At the r2SCAN level, a vanadium-for-Y substitution in cubic yttrium sesquioxide [Ia-3] (defect charge +2, Y site with CN = 6, host d(Y–O) = 2.25–2.33 Å) (remark: such values missed their lab check, which had only other elements) shows a ΔE_B(Y 3d) relative to the perfect crystal (initial state, mean of 2 atoms 3.6 Å from the defect centre) of 0.45 eV, an yttrium 3d initial-state chemical shift in binding energy, referenced to the perfect lattice and averaged over the 2 atoms in the lower-valued of 2 distinct sets lying 3.7 Å from the centre of the defect of 0.53 eV, an initial-state ΔE_B(Y 3d) w.r.t. perfect crystal (avg. of 2 atoms at r = 3.7 Å from defect center, higher-valued of 2 site types at this r) of 0.64 eV, a ΔE_B(Y 3d) relative to the perfect crystal (initial state, mean of 4 atoms 3.9 Å from the defect centre) of 0.65 eV and a ΔE_B(Y 3d) relative to the perfect crystal (initial state, mean of 2 atoms 4.0 Å from the defect centre) of 0.76 eV.